Calculated properties

At the r2SCAN meta-GGA level, Ho$_6$Mn$_{23}$ (Fm-3m) shows an ε$_2$^inter(3 eV) of 11 and an ε$_2$^inter(5 eV) of 6.8. According to r2SCAN meta-GGA, TiTaWRu (P4mm) has a 11 component of the elastic stiffness tensor in Voigt notation of 375 GPa, a 12 component of the elastic stiffness tensor in Voigt notation of 193 GPa, a 13 component of the elastic stiffness tensor in Voigt notation of 154 GPa, a 33 component of the elastic stiffness tensor in Voigt notation of 399 GPa, a 44 component of the elastic stiffness tensor in Voigt notation of 91.8 GPa and a 66 component of the elastic stiffness tensor in Voigt notation of 88.3 GPa. According to HSE06 hybrid DFT, C$_{15}$H$_{13}$NO$_3$ (P-1) has a calculated E$_{gap}$ of 2.50 eV. According to r2SCAN meta-GGA, Sr$_2$CaPt$_4$Sn$_3$ (P-4m2) has a platinum 5d occupation number per atom of 9.3, a Pt 5d-band center vs. E$_F$ (occupied states) of -3.23 eV, a tin 5s occupation number per atom of 1.6, a Sn 5s-band center vs. E$_F$ (occupied states) of -7.77 eV, a tin 5p occupation number per atom of 3.1 and a Sn 5p-band center vs. E$_F$ (occupied states) of -3.12 eV. According to r2SCAN+rVV10, Na$_3$Ca$_2$YbBiSb$_2$ (Amm2) has a Na–Bi nearest-neighbor distance of 3.05 angstrom, a Na–Sb nearest-neighbor distance of 3.06 angstrom, an Yb–Bi nearest-neighbor distance of 3.31 angstrom and a Ca–Sb nearest-neighbor distance of 3.36 angstrom. At the r2SCAN meta-GGA level, Ba$_6$Pt$_3$Sb (P2$_1$/m) shows a Ba–Pt nearest-neighbor distance of 3.08 angstrom and a Ba–Sb nearest-neighbor distance of 3.53 angstrom. According to HSE06 hybrid DFT, SrPd$_4$SnAs$_2$ (P4/mmm) has a calculated SOC-corrected band gap of 0.00 eV. At the r2SCAN meta-GGA level, NaYbS$_2$ (R-3m) shows a Bader partial charge averaged over Na sites of 0.87 e, a Bader partial charge averaged over Yb sites of 1.87 e and a Bader partial charge averaged over S sites of -1.37 e.